We ran r²SCAN+rVV10 on MnRhCoAl (F-43m) and found that its net magnetization is 1.07 Bohr magnetons per atom.
We ran r2SCAN on tapiolite FeTa2O6 and found that its net magnetization is 0.44 Bohr magnetons per atom.
We ran AM05 on Fe5Si (P4/mmm) and found that its net magnetization is 1.84 Bohr magnetons per atom.
We ran PBEsol on CoAl6 (R-3m) (spins alternating (0001) planes) and found that its net magnetization is 0.00 Bohr magnetons per atom.
When Fe6GaGe (P4/mmm) (+3% biaxial strain in the (001) plane) is calculated with TM, the net magnetization is 1.70 Bohr magnetons per atom.
When Cr3CP (Cmcm) (spins ferromagnetic) is calculated with PBEsol, the net magnetization is 0.08 Bohr magnetons per atom.
When RhCo3Ni2Ga6 (I4/mmm) is calculated with mBEEF (remark: doubtful), the net magnetization is 0.29 Bohr magnetons per atom.
When Pt2NiZn (I4/mmm) (spins alternating (110) planes) is calculated with r2SCAN, the net magnetization is 0.00 Bohr magnetons per atom.
We ran OFR2 on MnCuZn6 (P4/mmm) and found that its net magnetization is 0.39 Bohr magnetons per atom.
When CuV3O8 (C2/m) (+1% biaxial strain in the (010) plane, other dimensions held) is calculated with HSE06 (remark: doubtful: the result may have an error that comes from the set-up or the analysis), the net magnetization is 0.00 Bohr magnetons per atom.
We ran LAK on MnNF (Pmn21) (at 8 GPa) and found that its net magnetization is 0.00 Bohr magnetons per atom.
When CoCu3 (Cmcm) (spins up-down-up-down) is calculated with r2SCAN, the net magnetization is 0.00 Bohr magnetons per atom.
We ran r2SCAN on Fe4Co3PtB4 (Amm2) and found that its net magnetization is 1.15 Bohr magnetons per atom.
We ran r2SCAN on MnF3 (Pm-3m) and found that its net magnetization is 1.00 Bohr magnetons per atom.
When Mo6Co7 mu phase (+2.4% uniaxial strain along [0001], other dimensions held) is calculated with PBEsol, the net magnetization is 0.15 Bohr magnetons per atom.
We ran r2SCAN on CoAuCu3In (P3m1) and found that its net magnetization is 0.32 Bohr magnetons per atom.
We ran LDA on Mn3Ga (Fm-3m) (remark: not the ground state) and found that its net magnetization is 1.61 Bohr magnetons per atom. Experimentally, Mn3Ga (cubic D0_3, Fm-3m) has a saturation moment per atom of 0.133 μB (film, 300 K, on V-buffered MgO, possible atomic disorder).
When NaHoO2 (R-3m) is calculated with PBEsol+SOC, the net magnetization is 0.97 Bohr magnetons per atom.
When Mn2RuSn (F-43m) (spins parallel) is calculated with OFR2, the net magnetization is 1.82 Bohr magnetons per atom.
When Lu3Co2Zn (P4/mmm) (on the lattice of Y3Co2Zn) is calculated with GAM, the net magnetization is 0.14 Bohr magnetons per atom.
When Fe4Cd3Ge (P4/mmm) is calculated with PBEsol, the net magnetization is 0.91 Bohr magnetons per atom.
When LaSm3N4 (Pm-3m) (-1.2% uniaxial strain along [110]) is calculated with PBEsol, the net magnetization is 1.88 Bohr magnetons per atom.
When FeO2Br (C2/m) (on the lattice of FeO2I) is calculated with HSE06, the net magnetization is 0.00 Bohr magnetons per atom.
When MnFe2PdPt2 (P4mm) (on the lattice of MnFe2PdNi2) is calculated with HSE06 (remark: doubtful: it relaxed to a cell whose proportions differ from the given one's by over 8%), the net magnetization is 2.02 Bohr magnetons per atom.
When Mn2TiS4 (Cm) (-1.6% biaxial strain in the (001) plane) is calculated with r2SCAN, the net magnetization is 1.37 Bohr magnetons per atom.
When Tl4MnSnF12 (R-3m) (-1% biaxial strain in the (0001) plane) is calculated with PBEsol, the net magnetization is 0.17 Bohr magnetons per atom.
We ran PBEsol on CoPt2Ni9 (P4/mmm) (-1.6% uniaxial strain along [100]) and found that its net magnetization is 0.67 Bohr magnetons per atom.
When Ti2Cu3Ga (Cmmm) is calculated with BLYP, the net magnetization is 0.29 Bohr magnetons per atom.
When C15 UAl2 (+3% uniaxial strain along [001]) is calculated with optB88-vdW, the net magnetization is 0.81 Bohr magnetons per atom.
We ran PBEsol on TiTaCo3Ir (R3m) and found that its net magnetization is 0.15 Bohr magnetons per atom.
When Mn3Al2Si (Cmmm) is calculated with HSEsol, the net magnetization is 1.74 Bohr magnetons per atom.
When Ba2IrCuO6 (I4/m) (+3% biaxial strain in the (100) plane) is calculated with HSE03 (remark: doubtful), the net magnetization is 0.40 Bohr magnetons per atom.